Simulation summary

[LAK] monoclinic ordered GeS0.25Te0.75 in No. 8, Sb on the Te site (SbTe) (site 1 of 4), 1 in 12 (remark: doubtful: it includes the strain energy of another functional's geometry): substitution energy E_sub = 0.58 eV
[r2SCAN] brookite TiO2 (010), 4.6 Å film: surface energy σ = 0.94 J/m2 [experiment: TiO2 (brookite, Pbca): mean surface energy = 1 J/m² (calorimetry)]